At the RPBE on r²SCAN geometries level, Pt interstitial in a-W2N (inserted into the largest voids, then relaxed, average over sites) (remark: the same calculation in r2SCAN missed its lab check; a learned potential made the glass; some hops end in hardly any well; single hops understate the barrier to diffusion) shows a barrier of the easiest single hop of 2.19 eV and a solution energy at the easiest hop's saddle (against bulk Pt) of 2.39 eV.
According to DFT-PBEsol, an SnS-type monolayer of GeS (in a form with no polar shift, on the polar form's lattice) (remark: not checked against measurements) has an energy relative to the polar form of 99.54 meV per 4-atom cell.
According to DFT-r2SCAN, a N_{O}-Si_{Ga} pair in Ga1 In1 O4 Zn1 (#10) (Ga and Zn ordered in rows, charge +2, C1 symmetry, local vibrational mode: the 3rd highest of 3) (remark: its lab check passed, but had no case like this) has an isotope shift of the harmonic wavenumber (³⁰Si in place of ²⁸Si at the defect's Si) of -1.3 cm-1 and an isotope shift of the harmonic wavenumber (¹⁵N in place of ¹⁴N at the defect's N) of -5.3 cm-1.
According to optB88-vdW//rev-vdW-DF2, the reaction Ir(acac)(CO)2* → Ir(CO)2* + acac* on Al/Ir-terminated IrAl(110) (acac: acetylacetonate) (remark: the same calculation in rev-vdW-DF2 missed its lab check; DFT didn't follow the whole path) has an activation barrier from the adsorbed reactant of 0.90 eV and an energy of the transition state relative to the gas-phase reactant of -1.78 eV.
At the ωB97X-D3(BJ) level, the gas-phase oxygen transfer MoOF4 + CO → MoF4 + CO2 (remark: spin-contaminated) shows a transition-state entropy at 298 K and 1 bar (relative to the separated reactants, singlet path) of -129.3 J/(mol K) and a zero-point contribution to the transition-state enthalpy (relative to the separated reactants, singlet path) of 0.5 kJ/mol.
At the r²SCAN+rVV10//rev-vdW-DF2 level, the elementary reaction AlH(CH3)2* → AlH(CH3)* + CH3* on the Al-terminated (001) surface of θ-phase CuAl2 with copper preadsorbed at 21.9 atoms/nm² (A = 1.46 nm²) (remark: the same calculation in rev-vdW-DF2 missed its lab check on clean surfaces' barriers; the layer has a lower arrangement that the search missed; the surface itself rearranges; counts from the reactant's rearranged layer; the top may be too high, as its layer is in a higher form than the reactant's; the layer is metastable) shows an energy of the transition state relative to the gas-phase reactant of -2.69 eV and an energy of the transition state less that on the clean surface, both relative to the gas of -1.08 eV.
According to TASK, AlB2-type ScB2 (P6/mmm) (remark: not checked against measurements) has a product ρλ of resistivity and mean free path (constant mean free path, along a) of 10.2 ×10⁻¹⁶ Ω m², a product ρλ of resistivity and mean free path (constant mean free path, along c) of 12.9 ×10⁻¹⁶ Ω m² and a product ρλ of resistivity and mean free path (constant mean free path, averaged over directions) of 11.0 ×10⁻¹⁶ Ω m².
According to ωB97M-V//ωB97X-D3(BJ), Cl atom loss from gas-phase TeCl2⁻ to give TeCl⁻ (remark: not checked against measurements) has a dissociation energy at 0 K of 2.89 eV.
According to r²SCAN+rVV10, the reaction Si-N + H2S → Si-SH + H-N of one molecule with one Si-N bond in hydrogenated amorphous silicon nitride (SiN:H) with 20% H (modelled as Si44N62H26) (at one 1.77 Å bond picked as typical, with the attacked Si bonded to 1 H and 3 N, and the leaving N to 3 Si at angles of 106° and 126° to the bond) (remark: this method missed its lab check on reaction energies; the glass is a bond-switching model; other bonds change too) has a free energy of reaction (each gas at 1 bar, 25 °C) of 2.69 eV, a free energy of reaction (each gas at 1 bar, 400 °C) of 3.37 eV and a free energy of reaction (each gas at 1 bar, 900 °C) of 4.23 eV.
According to harmonic transition-state theory on optB88-vdW//rev-vdW-DF2, CH3OH* + F* → CH3O* + HF* on Mo(110) (10.7 F/nm² precoverage) (A = 1.12 nm²) (remark: the same calculation in rev-vdW-DF2 missed its lab check on clean surfaces' barriers; an adsorbed state may be short-lived; the layer has a lower arrangement that the search missed) has a log10 of the backward rate constant in s⁻¹ (300 °C, per site at unit coverages) of 10.6.
At the ωB97X-D3(BJ) level, gaseous MoS3⁺ (doublet, rearranged, cation of: molybdenum trisulfide) shows a harmonic wavenumber (mode 1 of 6 in ascending order) of 130 cm-1, a harmonic wavenumber (mode 2 of 6 in ascending order) of 137 cm-1, a harmonic wavenumber (mode 3 of 6 in ascending order) of 261 cm-1, a harmonic wavenumber (mode 4 of 6 in ascending order) of 382 cm-1, a harmonic wavenumber (mode 5 of 6 in ascending order) of 619 cm-1 and a harmonic wavenumber (mode 6 of 6 in ascending order) of 633 cm-1.
According to LAK + defect scattering theory, off-center C on Si's site in OsSi (Pm-3m) (remark: not checked against measurements; spin-orbit coupling would change it) has a residual resistivity in the dilute limit of 10.4 μΩ cm per at.%.
According to scalar-relativistic MP2, a neutral Ti atom interacting with a neutral La atom in vacuum (lowest state found, impact parameter b = 0, vs. Ecm) (remark: not checked against measurements; less sure, as one determinant describes the pair poorly; far from CCSD(T), as second order isn't enough) has a distance of closest approach (at 3 eV) of 1.763 Å.
At the ωB97M-V//ωB97X-D3(BJ) level, gaseous TiCl2(O2CH) (name: dichloro(formato)titanium) (remark: not checked against measurements) shows an adiabatic ionization energy of 8.49 eV.
At the a collision-limit estimate on ωB97M(2)//PBE0-D3(BJ) level, the gas-phase reaction Sb(vinyl)3 → Sb(vinyl)2 + vinyl (remark: not checked against measurements) shows a log10 of an upper bound on the high-pressure rate constant in s⁻¹ (200 °C) of -11.5, a log10 of an upper bound on the high-pressure rate constant in s⁻¹ (300 °C) of -6.2 and a log10 of an upper bound on the high-pressure rate constant in s⁻¹ (400 °C) of -2.5.
According to ωB97M-V//ωB97X-D3(BJ), gaseous Mn(MeCp) (name: (methylcyclopentadienyl)manganese) has a vertical ionization energy of 6.69 eV and an adiabatic ionization energy of 6.50 eV.
According to scalar-relativistic PBE0, an isolated pair of neutral Rh and Pb atoms (lowest electronic state found, relative to the separate atoms) (remark: not checked against measurements) has an interaction energy (0.4 Å apart) of 8229.5 eV, an interaction energy (0.45 Å apart) of 5747.4 eV, an interaction energy (0.5 Å apart) of 4140.9 eV, an interaction energy (0.6 Å apart) of 2305.4 eV, an interaction energy (0.7 Å apart) of 1333.9 eV and an interaction energy (0.8 Å apart) of 788.7 eV.
According to rev-vdW-DF2, MoSi2-type Ti2Zn has a shortest Ti-Ti distance of 2.806 Å, a shortest Ti-Zn distance of 2.757 Å and a shortest Zn-Zn distance of 2.985 Å.
At the DFT-r2SCAN level, an In atom (bonded to 6 O; 3.00 Å from the defect) at interstitial H (charge +1; as a hydroxyl; nearest metals In at 2.5 Å, In at 2.6 Å, In at 2.7 Å, In at 2.9 Å and In at 3.0 Å) in amorphous In-Zn-O with In:Zn = 5:1 (remark: not checked against measurements; a learned potential made the glass; without the cell's charged background, about 0.2 eV higher per unit of positive charge; with the core hole its sign may differ) shows an initial-state In 1s binding-energy shift (relative to its element's mean in the defect-free film) of -0.20 eV and an initial-state In 1s binding-energy shift (relative to the same atom without the defect) of -0.12 eV.
At the DFT (LDA) level, polar Pca2₁ ZrO2 containing Er on 6.25% of cation sites together with compensating O-site vacancies on 1.56% of O sites (coherently strained (001) film, 0% biaxial, disorder represented by one Zr30Er2O63 quasirandom cell, single ferroelectric domain, 1-axis long, 3-axis parallel to the fluorite-referenced polarization) (remark: not checked against measurements) shows an elastic constant C44 of 80 GPa, an elastic constant C55 of 81 GPa and an elastic constant C66 of 115 GPa.
At the r²SCAN-D4//ωB97X-D3(BJ) level, the gas-phase electron-impact dissociative ionization e + GeCl3(OSiH3) → GeCl2(OSiH3)⁺ + Cl + 2e (remark: not checked against measurements) shows a thermochemical threshold energy at 0 K of 12.00 eV.
At the TASK level, an O vacancy close to the o-Hf0.5Zr0.5O2(100)/a-SiO2 heterointerface (a-SiO2 side, 3.0 Å from interface 1, site with 2 Si nearest neighbors) (remark: one site in one model; shallow levels aren't counted) shows a stable charge with the Fermi level at the VBM of orthorhombic Hf0.5Zr0.5O2 of 2 e and a stable charge with the Fermi level at the CBM of orthorhombic Hf0.5Zr0.5O2 of 0.00 e.
According to rev-vdW-DF2, MoF5 adsorbed on the F-precovered (9.7 nm⁻²), Si-terminated (112) surface of tetragonal MoSi2 (A = 1.24 nm²) (remark: the surface itself rearranges; the layer rearranges into a higher form than its reference, and a lower one may exist; an adsorbed state may be short-lived; it may split as it lands; may include a further rebuilding of the surface) has a net Bader charge on the adsorbate of -2.07 e, a work function change on adsorption of 0.03 eV and a highest harmonic wavenumber of the adsorbate of 619 cm-1.
According to BEEF-vdW on rev-vdW-DF2 geometries, an ordered monolayer of the carboxylic acid C7H6O2 (R-COOH → RCOO* + ½ H2, R = phenyl) on adsorbate-free TiN(100) (remark: not checked against measurements; a small difference, which magnifies errors) has a reaction energy per added molecule (on going from 3.20 to 3.74 per nm², negative if favourable) of -2.7 eV and a reaction energy per added molecule (on going from 3.74 to 4.48 per nm², negative if favourable) of -2.1 eV.